[ωB97X-D3(BJ)] gaseous V(NtBu)H3⁺, doublet, rearranged, cation of: (tert-butylimido)trihydridovanadium (remark: lacks the spin-orbit correction): V–N distance = 1.800 Å, distance between the closest pair of vanadium and hydrogen atoms = 1.932 Å